Simulation summary

- CaLaPTe (R3m), (11-20) surface, 6.5 Å film: DFT-PBEsol ionisation energy 3.67 eV
- HgZnSe$_2$ (I-42d): PET-OMat-S (machine-learned potential) Voigt–Reuss–Hill shear modulus 19.97 GPa, E$_{VRH}$ 52.64 GPa, stiffness matrix element C11 64.36 GPa, stiffness matrix element C12 40.80 GPa, stiffness matrix element C13 40.08 GPa, stiffness matrix element C33 62.79 GPa